DFT results

[DFT-r2SCAN] Sr3Al2VO9 (P-3m1): Drude plasma frequency = 1.55 eV, rms Fermi velocity ⟨v_F²⟩^(1/2) = 2.20 ×10⁵ m/s, bulk resistivity × electron mean free path = 46.2 ×10⁻¹⁶ Ω m², lowest plasma frequency ωp = 0.45 eV, maximum plasma frequency = 1.87 eV, resistivity–mean free path product along the best axis = 31.8 ×10⁻¹⁶ Ω m²
[r2SCAN+U] Mg2MnO4 (P4122): average Bader charge of Mg = 1.75 e, average Bader charge of Mn = 2.01 e, average Bader charge of O = -1.38 e
[DFT-r2SCAN] magnesium platinum silicide Mg3Pt12Si (P4/mmm): imaginary dielectric function ε2 (interband only) at 0.5 eV = 56, imaginary dielectric function ε2 (interband only) at 0.75 eV = 48, imaginary dielectric function ε2 (interband only) at 1 eV = 37, imaginary dielectric function ε2 (interband only) at 1.25 eV = 31, imaginary dielectric function ε2 (interband only) at 1.5 eV = 31, imaginary dielectric function ε2 (interband only) at 2 eV = 36
[r2SCAN+rVV10] C19H25NO8 (P1): band gap pressure coefficient = -89.4 meV/GPa, theoretical band gap volume deformation potential = 0.96 eV, theoretical aV (lowest direct gap) = 0.90 eV, bulk modulus −V(∂P/∂V) = 10.7 GPa
[DFT-r2SCAN] Rh-In-Ga compound Rh2In2Ga (Immm): shear modulus G = 54.9 GPa, tensile modulus = 145 GPa, ν = 0.32, density ρ = 9.55 g cm⁻³, bulk modulus −V(∂P/∂V) = 133 GPa, universal anisotropy index (5G_V/GR + KV/KR − 6) = 0.55
[DFT-r2SCAN] Cu6SnWSe8 (F-43m): V/N = 23 Å3/atom
[DFT-r2SCAN] zirconium tantalum vanadium germanide ZrTaV2Ge2 (P4mm): imaginary dielectric function ε2 (interband only) at 3 eV = 17, imaginary dielectric function ε2 (interband only) at 5 eV = 8.8
[DFT-r2SCAN] C13H15N3O3 (Cc): non-SOC r2SCAN band gap = 3.48 eV
[DFT-r2SCAN] PdInGe (F-43m): imaginary dielectric function ε2 (interband only) at 3 eV = 10, imaginary dielectric function ε2 (interband only) at 5 eV = 5.4
[DFT-r2SCAN] Fe2Pt8Ga (C2/m): Drude plasma frequency = 3.48 eV, rms Fermi velocity ⟨v_F²⟩^(1/2) = 3.20 ×10⁵ m/s, bulk resistivity × electron mean free path = 16.2 ×10⁻¹⁶ Ω m², lowest plasma frequency ωp = 3.22 eV, maximum plasma frequency = 3.65 eV, resistivity–mean free path product along the best axis = 13.8 ×10⁻¹⁶ Ω m²
[DFT-r2SCAN] MgZrZn (I4mm): imaginary dielectric function ε2 (interband only) at 3 eV = 19, imaginary dielectric function ε2 (interband only) at 5 eV = 8.8
[DFT-r2SCAN] La-Ru-Pt compound La4RuPt2 (Pbam): imaginary dielectric function ε2 (interband only) at 0.5 eV = 65, imaginary dielectric function ε2 (interband only) at 0.75 eV = 46, imaginary dielectric function ε2 (interband only) at 1 eV = 30, imaginary dielectric function ε2 (interband only) at 1.25 eV = 24, imaginary dielectric function ε2 (interband only) at 1.5 eV = 19, imaginary dielectric function ε2 (interband only) at 2 eV = 16
[DFT-r2SCAN] Cr-Co-Ni compound CrCo2Ni (P4/mmm): nearest-neighbour Co–Co distance = 2.47 Å, NN Cr–Ni separation = 2.47 Å
[DFT-r2SCAN] Bi2O(PO4) (C2/c): theoretical minimum direct energy gap = 1.93 eV, theoretical electronic band gap Eg with SOC included = 1.70 eV
[DFT-r2SCAN] Y5Sn3P (P63/mcm): αs (opaque sample) = 52 %, light transmittance τv of a 10 nm layer = 26 %, spectral width of the indefinite-permittivity range = 0.00 eV, average interband ε₂ between 800 and 2500 nm = 25
[r2SCAN+U] manganese gallium aluminum oxide MnGaAlO4 (Cmcm): NN Al–O separation = 1.75 Å, NN Ga–O separation = 1.82 Å, NN Mn–O separation = 2.18 Å
[DFT-r2SCAN] VRu3Ir (P21/m): V magnetic moment = 0.57 μB, Ir magnetic moment = -0.04 μB
[DFT-r2SCAN] Y-Sc compound Y2Sc5 (C2/m): elastic constant C11 = 79.7 GPa, elastic constant C12 = 37.9 GPa, elastic constant C13 = 21.6 GPa, elastic constant C22 = 69.9 GPa, elastic constant C23 = 36.3 GPa, elastic constant C33 = 90.5 GPa
[DFT-r2SCAN] Cs4I2O9 (P6_3/mmc): theoretical energy band gap = 3.0 eV
[r2SCAN+U] V3BO6 (Pnma): occupation n_3d per V atom = 3.1, barycentre of the filled part of the V 3d band referenced to the valence band edge Ev = -2.58 eV, occupation n_2p per B atom = 0.9, barycentre of the filled part of the B 2p band referenced to the valence band edge Ev = -7.57 eV, occupation n_2p per O atom = 5.0, barycentre of the filled part of the O 2p band referenced to the valence band edge Ev = -5.13 eV
[DFT-r2SCAN] barium copper magnesium selenide BaCuMgSe3 (Cmcm): barium electric field gradient (Vzz) = -1.35 ×10²¹ V/m², asymmetry parameter of the electric field gradient at Ba = 0.29, Ba quadrupolar coupling magnitude = 7.70 MHz, highest NQR transition frequency for Ba = 3.90 MHz, copper electric field gradient (Vzz) = 1.50 ×10²¹ V/m², asymmetry parameter of the electric field gradient at Cu = 0.88
[DFT-r2SCAN] CaPtIn2 (Cmcm): real part of the dielectric function at 633 nm = -2.6, imaginary permittivity ε″ at 633 nm = 16
[DFT-r2SCAN] La14ZnIn (P4/mmm): NN La–Zn separation = 3.56 Å, nearest-neighbour La–La distance = 3.59 Å, NN La–In separation = 3.61 Å
[r2SCAN with spin–orbit coupling] KAsBrF3 (P-1): VB spin splitting = 0.00 meV, spin-splitting parameter α of the valence band = 0.00 eV Å, conduction-electron spin splitting = 0.00 meV, coefficient α of the linear-in-k spin splitting in the conduction band = 0.00 eV Å
[DFT-r2SCAN] iridium aluminum boride Ir2AlB2 (I4/mmm): formation enthalpy = -0.5 eV per atom
[DFT-r2SCAN] strontium manganese iron carbide SrMnFeC2 (I-4m2): (ρλ)_max (worst transport axis) = 88.8 ×10⁻¹⁶ Ω m², degree of transport spin polarisation = -61 %
[DFT-r2SCAN] NaAgGaF6 (P42nm): average Bader charge of Na = 0.91 e, average Bader charge of Ag = 1.32 e, average Bader charge of Ga = 2.20 e, average Bader charge of F = -0.74 e
[r2SCAN+rVV10] SbTeAt (P3m1): V/N = 37 Å3/atom
[DFT-r2SCAN] Th-Os-In-Pb compound Th2OsInPb (P2_1/m): mean atoms-in-molecules (AIM) basin volume for Th = 25.5 Å^3, mean atoms-in-molecules (AIM) basin volume for Os = 30.1 Å^3, mean atoms-in-molecules (AIM) basin volume for In = 24.4 Å^3, mean atoms-in-molecules (AIM) basin volume for Pb = 33.0 Å^3
[r2SCAN+U] olivine manganese(III) phosphate: density ρ = 3.60 g cm⁻³; vs lab value: density 3.4 g/cm³ (purpurite)
[DFT-r2SCAN] Sc-Ir-Ga compound Sc5IrGa2 (I4/mcm): CIELAB lightness L* = 75, CIE 1976 a* coordinate = 2, colour coordinate b* = 6, C*ab = 6
[DFT-r2SCAN] sodium silver uranium sulfide Na2Ag2US4 (C2/m): electron effective mass = 4.00 mₑ